Computed values

crystal  symmetry  system  method  remark  result
Cd$_3$HgSTe$_3$  P3m1, #156  uniaxially strained by -0.5% along [11-20]  DFT-PBEsol  without LO-TO splitting  ω$_{max}$(Γ) 264 cm⁻¹
CsRbAg2Te2  P-3m1  -  r2SCAN+D3(BJ)  -  mean atomic volume 35.1 Å3/atom
TaMo$_3$N$_4$  P-3m1, #164  -  DFT (LDA)  -  mean atomic volume 9.9 Å3/atom
Hg2ZnSeTe2  Imm2  -1.2% uniaxial strain along [100]  PET-OMAD-S (machine-learned potential)  -  mean atomic volume 30.1 Å3/atom
ZrNb$_2$C$_2$  Immm, #71  -  DFT-PBEsol  -  mean atomic volume 13.8 Å3/atom
AgNCO  P21/m  -1.5% uniaxial strain along [100]  PET-MAD-S 1.6+D3(BJ) (machine-learned potential)  -  strain energy 0.295 meV/atom; longitudinal stress in uniaxial tension (+) or compression (−) -0.449 GPa
Ti2N2O  Cmc21  -  PET-OMAD-S (machine-learned potential)  -  mean atomic volume 16.2 Å3/atom
Ti$_2$IrAl$_5$  C222, #21  -  rSCAN  -  formation enthalpy -0.54 eV/atom